First-principles data

| crystal | symmetry | case | method | remark | equilibrium activation energy of diffusion by Ru vacancies, from its most stable site (Ru-rich) [eV] | equilibrium activation energy of diffusion by Ru vacancies, from its most stable site (Al-rich) [eV] |
|---|---|---|---|---|---|---|
| RuAl | Pm-3m | dissolved Sn, rich limits set by the pure elements or spontaneous vacancies, ignoring other compounds | RPBE on r²SCAN geometries | the same calculation in r2SCAN missed its lab check; may not be converged with the cell's size; this route is in doubt | 4.89 | 2.40 |